compound & space group & case & theory & remark & result \\
\hline
HfZr2S3Se3 & Cm & sheet, 1 layer & PET-OMat-S+D3(BJ) (machine-learned potential) & - & formation energy from the elements -1.41 eV atom⁻¹ \\
(101) Y$_5$Cu$_4$Al surface & P4/mmm, tetragonal & 10.1 Å thick & r²SCAN & - & surface energy 1.49 J m⁻² \\
IrAl2 & P-62m & - & HSE06 & doubtful: it includes the strain energy of another functional's geometry & formation energy from the elements -0.92 eV atom⁻¹ \\
CaOCl & C2/m, monoclinic & ultrathin sheet, thickness of 3 layers & HISS & - & theoretical direct band gap 6.497 eV; hole conductivity effective mass (directional harmonic mean) 1.612 m_0 \\